r²SCAN+rVV10 predicts that a (011̄2)-oriented Tl₃AsS₃ surface (R3m) has a surface energy σ of 0.30 J/m².
r2SCAN predicts that the (01-12) surface of Co4Al2O9 (P-3c1) (no spin) has a surface energy σ of 1.86 J/m².
r2SCAN gives the (10-1) surface of Ti2Nb3MoC6 (C2/m) a surface energy σ of 1.59 J/m².
r2SCAN gives BeZnSi₂N₄ (Pc) a ΔHf of -1.15 eV atom⁻¹.